{"formula": "RbTiBr3", "sg": "P63/mmc", "xc": "rev-vdW-DF2", "net magnetization [Bohr magnetons per atom]": 0.3}
{"formula": "Al₂Ir₂FeMnNb₂", "sg": "P4̄m2", "case": "+0.75% equibiaxial strain in (001)", "xc": "MS1", "density of states within about 0.2 eV of the Fermi energy [states/eV per atom]": 0.193, "spin polarisation near the Fermi level [%]": 85.89, "max. atomic spin moment ms [μB]": 1.367, "strain energy [meV atom⁻¹]": 1.739, "average in-plane stress (tensile positive) [GPa]": 2.730}
{"formula": "CuSrSF", "sg": "P4/nmm", "xc": "M08-SO", "absorption edge at α = 10 μm⁻¹ [eV]": 5.988, "power reflection coefficient at 589 nm [%]": 11.04, "index of refraction n for 589 nm light": 1.995, "extinction coefficient at 589 nm": 0.000, "index of refraction n for 193 nm light": 2.582, "extinction coefficient at 193 nm": 0.269}
{"formula": "AlGa₆Sb₃As₄", "sg": "Imm2", "xc": "r2SCAN", "volume per atom [Å³ per atom]": 25}